Q: What does LDA give for the (11-20) surface of Al5P3AsSb in R3m (8.0 Å slab)?
A: The ionization energy is 5.4 eV.

Task: estimate the r²SCAN+SOC result for an Au substitutional on Ag (site 1 of 3) in Ag6Cu in I4/mmm (1 out of 30).
Answer: density of states within about 0.4 eV of the Fermi level 0.262 states/eV per atom

Q: What does PET-OMat-S (machine-learned potential) give for TiNiAl2 in P3m1?
A: The volume is 15 Å³ per atom.

Task: estimate the PET-OMat-S (machine-learned potential) result for CsRbCa2Bi2 in P4mm.
Answer: bulk modulus 15 GPa

Task: estimate the GGA-PBEsol result for YCo2Ge2 in Cmme.
Answer: density of states within about 0.4 eV of the Fermi level 0.748 states/eV per atom

Task: estimate the EV93 result for Au4Cu in I4/mmm.
Answer: computed band gap 0.0 eV

Task: estimate the SCAN result for neutral O at an interstitial site in LiPdH in P4/mmm (48-site supercell, all Δμ = 0 relative to the elemental phases) (remark: doubtful: it includes the strain energy of another functional's geometry).
Answer: formation energy -2.7 eV

Q: What does r²SCAN+rVV10 give for a H substitutional on O in rocksalt nickelous oxide (1 out of 16) (remark: not the ground state)?
A: The net spin moment of the cell is 31 μB and the largest spin moment on one atom is 1.694 μB.

Task: estimate the GGA-PBEsol result for a Ni substitutional on Pt in MgPtIn4 in I4/mcm (1 out of 4).
Answer: density of states within about 0.4 eV of the Fermi level 0.382 states/eV per atom

Task: estimate the r²SCAN-L result for the (010) surface of Co4Al5Si in C2/m (7.9 Å film).
Answer: computed band gap 0.0 eV

Task: estimate the r²SCAN result for InGa4P2As3 in I-4m2.
Answer: hole mass (harmonic mean over directions) 0.155 m_e

Task: estimate the HSE06 result for the (10-10) surface of Ti2Si in P-62m (5.9 Å slab).
Answer: computed band gap 0.0 eV

Q: What does r²SCAN give for HfZr3Pd2 in P4mm?
A: The volume is 20 Å³ per atom.

Q: What does GGA-PBEsol give for the (010) surface of MgCd3S3Se in Cm (6.2 Å slab)?
A: The electron affinity is 3.9 eV.

Q: What does r²SCAN give for a neutral Ti-on-Rh antisite in Ti4Rh3 in R-3 (28-atom cell)?
A: The mean outward shift of the defect site's first shell of neighbours is 0.016 Å and the largest shift of a host atom is 0.067 Å.

Task: estimate the HSE06 result for a Ga substitutional on Zn (4-fold site) in LaZn3In in C2/m (1 out of 18).
Answer: density of states within about 0.4 eV of the Fermi level 0.354 states/eV per atom

Task: estimate the HSE06 result for Ni4Zn in I4/m (remark: doubtful: it includes the strain energy of another functional's geometry).
Answer: formation energy -0.1 eV per atom

Task: estimate the HSE06 result for a Sn substitutional on In (site 1 of 3) in In5GaSb6 in Pmm2 (1 out of 20) (remark: doubtful: it includes the strain energy of another functional's geometry).
Answer: substitution energy 0.9 eV

Task: estimate the HSE03 result for ScSH in P-6m2.
Answer: computed smallest direct gap 1.533 eV

Q: What does HSE06 give for Sr4Cd2Bi3Sb in Cm?
A: The computed band gap is 0.6 eV.

Task: estimate the r²SCAN+D3(BJ) result for GeSSe in Pmm2.
Answer: volume 24 Å³ per atom

Q: What does TPSSh give for disodium peroxide in P6_3/mmc?
A: The computed widest gap near the Fermi level is 3.236 eV and the computed gap between filled and empty levels is 3.236 eV.

Task: estimate the HSE06 result for RbNaZnS2 in C2/c.
Answer: volume 26 Å³ per atom

Task: estimate the BEEF-vdW result for a neutral vacant Ru site (site 2 of 3) in Ti2Ru3Ir3Al4 in Imm2 (periodic cell with 24 atoms).
Answer: density of states within about 0.4 eV of the Fermi level 0.275 states/eV per atom